Computed values

Mn4PdS8 [#12] by r2SCAN => modulus of elasticity in shear 26.4 GPa, Young's modulus (Y) 68.3 GPa, Poisson coefficient 0.29, crystallographic density Dx 4.17 g cm⁻³, bulk modulus −V(∂P/∂V) 53.4 GPa, universal anisotropy index (5G_V/GR + KV/KR − 6) 1.3
Y4GeAsTe2 [#10] by r2SCAN+rVV10 => modulus of elasticity in shear 46.8 GPa, Young's modulus (Y) 115 GPa, Poisson coefficient 0.23, crystallographic density Dx 5.83 g cm⁻³, bulk modulus −V(∂P/∂V) 71.2 GPa, universal anisotropy index (5G_V/GR + KV/KR − 6) 0.76